| crystal | case | theory | remark | result |
|---|---|---|---|---|
| N on O's site in amorphous In-Zn oxide (In:Zn = 1:2) | at an O site originally bonded to Zn at 1.93 Å, Zn at 2.07 Å, Zn at 2.07 Å, Zn at 2.15 Å, Zn at 2.16 Å | HSE06 (relaxed in HSE06) | a learned potential made the glass; not checked against measurements, and a related check on crystals missed; one site in one model | effective correlation energy U_eff -0.25 eV |
| O vacancy near the amorphous Al2O3/amorphous InGaZnO4 interface | 5.1 Å into the amorphous Al2O3 from interface 2, at a site bonded to 3 Al | TASK | one site in one model; includes a wider rearrangement of the stack; not converged with the cell's size; a lower structure may be missing; the same calculation in HSE06 missed its lab check | effective correlation energy U_eff at charge state +1 -2.04 eV |
| O2 molecule at an interstitial site in amorphous InGaZnO with an In:Ga:Zn ratio of 1:4:1 | at a site beside a void where it rests at charge 0 as a triplet O2 molecule, with O bonded to Zn at 2.37 Å, and O bonded to Zn at 2.50 Å | HSE06 (relaxed in HSE06) | a learned potential made the glass; not checked against measurements, and a related check on crystals missed; one site in one model | effective correlation energy U_eff 0.71 eV |
| •O=Hf2 center near the interface of a-HfO2 with single-layer MoS2 | 1.2 Å into the amorphous HfO2 from interface 1 | TASK | one site in one model; the same calculation in HSE06 missed its lab check | effective correlation energy U_eff at charge state 0 -0.19 eV |
| V_S near the h-BN/1L-MoS2 interface | 1.5 Å into the monolayer MoS2 from interface 2, at a site bonded to 3 Mo | HSE06+D3(BJ) | one site in one model; includes a wider rearrangement of the stack; not converged with the cell's size; a broken-symmetry spin state; this method missed its lab check | effective correlation energy U_eff at charge state 0 1.42 eV; effective correlation energy U_eff at charge state -1 0.72 eV |
| N on O's site in amorphous Ga-Zn oxide (Ga:Zn = 5:1) | at an O site originally bonded to Ga at 1.81 Å, Ga at 1.84 Å, Zn at 2.08 Å | HSE06 (relaxed in HSE06) | a learned potential made the glass; not checked against measurements, and a related check on crystals missed; one site in one model | effective correlation energy U_eff 0.33 eV |
| N on O's site in amorphous InGaZnO4 | mean over sites | DD-PBE0 | a learned potential made the glass; not checked against measurements, and a related check on crystals missed; a single hole may be bound too weakly | effective correlation energy U_eff 0.20 eV |
| O2 as a molecular interstitial in an amorphous oxide with cation composition In:Ga = 1:1 | at a site beside a void where it rests at charge 0 as a triplet O2 molecule, with O bonded to In at 2.43 Å, and O bonded to In at 2.42 Å | HSE06 (relaxed in HSE06) | a learned potential made the glass; not checked against measurements, and a related check on crystals missed; one site in one model | effective correlation energy U_eff 0.74 eV |
| substitutional N at the O site in a-InGaZnO with In:Ga:Zn = 2:1:3 | at an O site originally bonded to Zn at 1.88 Å, Zn at 1.92 Å, In at 2.04 Å | r2SCAN | a learned potential made the glass; not checked against measurements, and a related check on crystals missed; a single hole may be bound too weakly; one site in one model; includes a lasting rearrangement of the glass | effective correlation energy U_eff -0.05 eV |
| oxygen vacancy near the Al2O3/Al0.25Ga0.75N(0001) interface | 1.7 Å into the amorphous Al2O3 from interface 2, the N face, (000-1), of Al0.25Ga0.75N against Al2O3, at a site bonded to 3 Al | HSE06 | one site in one model; the defect moves or rebonds away from this site; a lower structure may be missing; this method missed its lab check | effective correlation energy U_eff at charge state +1 -0.77 eV |
| near-interface Ga dangling bond with three As back-bonds at HfO2/GaAs(110) | 0.9 Å into the GaAs from interface 2, the lower (110) face of GaAs against HfO2 | TASK | one site in one model; the same calculation in HSE06 failed its lab check on Si and SiC | effective correlation energy U_eff at charge state 0 0.21 eV |
| O2 molecule at an interstitial site in amorphous InGaZnO with an In:Ga:Zn ratio of 2:1:1 | at a site beside a void where it rests at charge 0 as a triplet O2 molecule, with O bonded to In at 2.61 Å, and O bonded to Zn at 2.30 Å | DD-PBE0 | a learned potential made the glass; not checked against measurements, and a related check on crystals missed; one site in one model; includes a lasting rearrangement of the glass | effective correlation energy U_eff 0.34 eV |
| missing O atom near the interface of a SiO2 film on Si(001) | 0.6 Å into the amorphous SiO2 from interface 2, at a site bonded to 2 Si | HISS | one site in one model; the same calculation in HSE06 missed its lab check | effective correlation energy U_eff at charge state +1 -1.31 eV |
| an O vacancy near the interface of amorphous SiO2 on amorphous InGaZnO4 (model 2) | 1.8 Å into the amorphous SiO2 from interface 2, at a site bonded to 1 In + 1 Si | HISS | one site in one model; not converged with the cell's size; the same calculation in HSE06 missed its lab check | effective correlation energy U_eff at charge state +1 -1.06 eV |
| interstitial H near the interfaces of the HfO2/SiO2/Si(110) structure | 2.3 Å into the amorphous HfO2 from interface 3, the second interface of SiO2 with HfO2, bonded to 1 O at charge +1, bonded to 3 Hf at charge -1 | HSE06 | one site in one model; its depth differs with its charge; this method missed its lab check | effective correlation energy U_eff at charge state 0 -3.56 eV |
| an O dangling bond (backed by one Al) near the interface of amorphous Al2O3 on monolayer WSe2 | 1.0 Å into the amorphous Al2O3 from interface 2 | HSE06+D3(BJ) | one site in one model; a nearby site is lower; a lower state of another sort isn't counted; the defect moves or rebonds away from this site; not converged with the cell's size; this method missed its lab check | effective correlation energy U_eff at charge state 0 -0.47 eV |